aqueous-phase reaction of Si(OH)₃-OH with F⁻ that breaks the Si–O bond, 2 further explicit waters, etchant at 1 mol/L, associative path / ωB97M-V/C-PCM//B3LYP-D4 (remark: this method missed its lab check) / Gibbs energy barrier at 25 °C (largest rise from the reactants or any minimum reached first): 62.4 kJ/mol / log10 of the Eyring rate per bond in s⁻¹ (25 °C, 1 mol/L of etchant): 1.9
near-interface V_N–Cl defect in the Al₂SiO₅/GaN(0001) stack, 1.5 Å into the GaN from interface 1, the Ga face, (0001), of GaN against Al2SiO5 / r2SCAN (remark: one site in one model; the defect moves or rebonds away from this site; includes a wider rearrangement of the stack; not checked against measurements) / binding energy (positive if bound) relative to a free Cl atom (charge +2 before and after): 2.11 eV / binding energy (positive if bound) relative to a free Cl atom (Fermi level at the VBM of GaN): 0.05 eV / binding energy (positive if bound) relative to a free Cl atom (Fermi level at mid-gap of GaN): 1.24 eV
clean InP(110), reaction Si2H6(g) → SiH3* + SiH3* (dissociative adsorption; SiH3 goes to the In atom and SiH3 to the P atom) at two top atoms that face each other across a trough (bare In and bare P), 1.47 nm² cell / RPBE//r2SCAN+rVV10 (remark: r2SCAN+rVV10 missed its lab check on barriers) / activation barrier (from the adsorbed state): 0.93 eV / transition-state energy (relative to the separated reactants): 1.13 eV / reverse barrier: 0.95 eV / overall barrier (largest rise from any state to a later one): 1.13 eV
Si-terminated TaSi₂(101̄2) with 15.7 Si per nm² preadsorbed plus adsorbed atomic Cl, 1.53 nm² cell / optB88-vdW//rev-vdW-DF2 (remark: the same calculation in rev-vdW-DF2 missed its lab check on clean surfaces; the surface itself rearranges; the layer rearranges into a lower form than its reference; an adsorbed state may be short-lived; the layer has a lower arrangement that the search missed; the layer is metastable) / adsorption energy (negative if bound): -3.75 eV